Computed values

We ran PET-OMat-S (machine-learned potential) on Al<sub>3</sub>Ga<sub>4</sub>As<sub>6</sub>Sb (#119) and found that its C<sub>44</sub> is 45.74 GPa, its Hill-averaged Poisson ratio is 0.247 and its Vickers hardness (empirical model) is 5.458 GPa.
We ran HSE06@PBE on ZnBa<sub>3</sub>P<sub>2</sub>S(110) (#123) (13.2-Å-thick slab) and found that its electron affinity (EA) is 2.71 eV.
When a neutral vacant vanadium site (Va<sub>V</sub>) (site 1 of 2) in vanadium nitride (VN) (#194) (supercell size: 32 atoms, chemical potential limit: N-rich) is calculated with MACE-MPA-0 (machine-learned potential), the formation enthalpy is 0.42 eV.
When a (001) slab of yttrium dodecaboride (YB<sub>12</sub>) (#225) (3.7-Å-thick slab) is calculated with PET-OMat-S (machine-learned potential), the surface energy is 3.15 J/m2.